Within r2SCAN+rVV10, one Si atom on free-standing graphene with a four-atom hole (one C and its three neighbours) (remark: bonds of the sheet break open; only between two bound sites, not for getting free; leaving the opening costs more) is found to have a zero-point-energy correction to the through-sheet barrier measured from the adsorption minimum of 0.00 eV. A Zn atom (neighbours O at 1.94, 1.99 and 2.01 Å; H at 1.68 Å; nearest metal Zn at 2.94 Å; 1.68 Å from the defect) at an O vacancy holding two H (charge +2; as one H on metal and a hydroxyl; the missing O was bonded to 2 In and 2 Zn; nearest metals Zn at 1.9 Å, In at 2.4 Å, Zn at 2.7 Å, In at 2.7 Å and Zn at 3.1 Å) in indium zinc oxide (amorphous, 1 In per 2 Zn) was studied in DFT-r2SCAN (remark: such values missed their lab check; a learned potential made the glass), where its ⁶⁷Zn quadrupolar coupling constant C_Q equals -15.3 MHz and its asymmetry ηQ of the quadrupole coupling tensor equals 0.67. the cleavage of the Si–O bond by HF in water for the SiH(GeH3)2-OH cluster model of SiGe (microsolvated by 3 extra waters, 1 mol/L etchant, associative route) was studied in ωB97M-V/SMD//B3LYP-D4 (remark: this method missed its lab check), where its reactant-complex free energy at 25 °C, referenced to the free reactants equals 18.1 kJ/mol, its Gibbs energy change at 25 °C on going from the separated reactants to transition state 1 (Si-F formation accompanied by 2 H transfers) equals 54.9 kJ/mol, its Gibbs free energy of the intermediate (adduct) relative to the separated reactants at 25 °C equals 52.2 kJ/mol, its ΔG(separated reactants → TS2) for Si–O bond cleavage with 2 transfers of H at 25 °C equals 57.5 kJ/mol and its Gibbs free energy change from the separated reactants to the product complex at 25 °C equals 8.6 kJ/mol. The reaction B(CH3)3(g) → B(CH3)2* + CH3* (dissociative adsorption) at two neighbouring top atoms (bare C and bare C) on otherwise hydrogen-terminated diamond(111) (A = 0.88 nm² per surface cell) was studied in r2SCAN+rVV10, where its ZPE correction to the activation barrier, relative to the adsorbed state equals 0.00 eV. Within r2SCAN molecular dynamics, the hafnium recoil atom in Hf1 O2 (m-phase baddeleyite, axes a < b < c, monoclinic angle 99°, bound to 7 O, 192-atom cell, 0 K, struck atom sent about 3° off [010], 38° away from pointing at a bonded neighbour, with an impact parameter of 1.3 Å relative to the O atom 1.6 Å in front) is found to have a maximum kinetic energy of any atom other than the PKA at a recoil energy of 35.7 eV of 3.2 eV, a maximum kinetic energy of any atom other than the PKA at a recoil energy of 39.1 eV of 4.0 eV and a maximum kinetic energy of any atom other than the PKA at a recoil energy of 42.8 eV of 5.0 eV. Within ωB97M-V/SMD//B3LYP-D4, H3PO4-assisted hydrolysis of the Si–H bond of the silicon cluster model SiH2(SiH3)-H in aqueous solution (3 additional explicit water molecules, 1 M etchant, direct pathway without adduct formation) (remark: this method missed its lab check) is found to have a ΔE‡_elec(gas) contribution to ΔG‡ (25 °C) of 96.7 kJ/mol, a continuum solvation contribution to ΔG‡ at 25 °C of -11.1 kJ/mol, a ZPE contribution to ΔG‡ at 25 °C of -0.8 kJ/mol, a thermal enthalpy correction to ΔG‡ (excluding ZPE) at 25 °C of -1.9 kJ/mol and a −TΔS contribution to ΔG‡ at 25 °C of 53.0 kJ/mol. Within HISS, interstitial Cl in amorphous Ga2O3 (at a site where it rests at charge -1 as a chloride ion, with Cl bonded to Ga at 2.37 Å, Ga at 2.46 Å, Fermi level at the conduction band minimum, against ½Cl2) (remark: a learned potential made the glass; not checked against measurements; one site in one model; includes a lasting rearrangement of the glass) is found to have an E_f (q = -1) of -1.98 eV. a single Ni adatom on Cu(110) under 1.5% of biaxial tension was studied in RPBE (remark: not checked against measurements; the adatom is metastable, as it's lower once it enters or rearranges the surface), where its minimum activation energy for surface diffusion by hopping equals 0.300 eV, its ΔE_hop, second easiest direction equals 1.392 eV and its Ea for exchange with a surface atom equals 0.316 eV. Within DFT-HSE06, a Tc atom occupying a Zr lattice site in monoclinic ZrO2 (charge 0, spin 3/2, about C1 symmetry, nucleus: O with 1 Tc at 1.94 Å and 2 Zr at 2.07 to 2.18 Å, 1.94 Å from the atom with the most spin) is found to have a Np↑ − Np↓ in the atom's PAW sphere of 0.062 electrons. An O atom (bonded to 2 In and 1 Ga; 3.20 Å from the defect) at an O vacancy (charge +2; the missing O was bonded to 3 In and 1 Ga; nearest metals In at 2.3 Å, Ga at 2.4 Å, In at 2.6 Å, In at 2.8 Å and In at 3.8 Å) in indium gallium oxide (amorphous, 1 In per 1 Ga) was studied in DFT-r2SCAN (remark: not checked against measurements; a learned potential made the glass; without the cell's charged background, about 0.2 eV higher per unit of positive charge; with the core hole its sign may differ), where its initial-state oxygen 1s core-electron binding energy minus its mean value in the film without defects equals 0.19 eV and its initial-state contribution to the O 1s binding energy shift, referenced to the same atom with no defect present equals 0.14 eV. Within RPBE on rescaled rev-vdW-DF2 geometries, Hf in place of one Sc atom 2.6 Å below the Sc-terminated ScSi(010) surface (axes c < a < b) (remark: the same calculation in rev-vdW-DF2 missed its lab check on pure metals; reference state: run without spin, though it may be magnetic) is found to have an energy change on moving the impurity to this site from an equivalent site 4.8 Å below the surface of 0.02 eV. A C atom occupying a N lattice site complexed with the N vacancy in β-Si3N4 (N sites: CN = 3 to Si, d_avg = 1.73 Å, and CN = 3 to Si, d_avg = 1.74 Å, M = 1 μB (q = +1), 0 μB (q = 0), metastable at q = +1) was studied in DD-r2SCAN (remark: one charge is never the lowest (negative U)), where its configuration coordinate displacement ΔQ for the +1/0 transition equals 4.12 amu^½ Å and its peak atomic displacement for the +1/0 charge-state pair equals 0.63 Å.